Crystal  Method  Distance to the nearest Au atom (at its lowest site) [Å]  Height above the clean surface's outermost atom (at its lowest site) [Å]  Bader charge (at its lowest site) [e]  Magnitude of its Hirshfeld spin moment (at its lowest site) [μB]
single Ni adatom on the Au(100) surface  r²SCAN+rVV10  2.49  1.20  0.40  1.04